PBEsol run on intermetallic MgScRh4 in F-43m, No. 216 finished: enthalpy of formation = -0.48 eV atom⁻¹